Simulation summary

2,3-dimethyl-1,3-butadiene adsorbed on α-cristobalite SiO2(101) with 4.9 single silanols per nm², coverage 0.61 per nm², intact by r2SCAN+rVV10 (remark: this method missed its lab check) => energy of adsorption, negative when adsorption is favorable -0.61 eV